Calculated properties

Q: What does ωB97M-V//ωB97X-D3(BJ) give for the gas-phase dissociative ionization e⁻ + CrOF → CrF + O⁺ + 2 e⁻ (remark: not checked against measurements)?
A: The thermodynamic threshold (T = 0 K) is 18.62 eV.

Task: estimate the CCSD(T)//ωB97X-D3(BJ) result for the gas-phase DI channel e⁻ + GaBr$_2$I → 2e⁻ + GaBr$_2$⁺ + I (remark: not checked against measurements).
Answer: thermodynamic threshold (T = 0 K) 10.64 eV

Q: What does ωB97M-V//ωB97X-D3(BJ) give for the gas-phase dissociative ionization e⁻ + WFCl3 → WFCl2 + Cl⁺ + 2 e⁻ (remark: not checked against measurements)?
A: The thermodynamic threshold (T = 0 K) is 16.77 eV.

Task: estimate the ωB97M-V//ωB97X-D3(BJ) result for the HfClBr$_2$⁻ + Br dissociation channel of electron attachment to an isolated HfClBr$_3$ molecule (remark: not checked against measurements).
Answer: thermodynamic threshold (T = 0 K) 3.07 eV